Calculated properties

Crystal  Symmetry  Theory  Volume per atom [Å³ per atom]
triclinic Ca12CrV7O32  No. 1  r²SCAN  13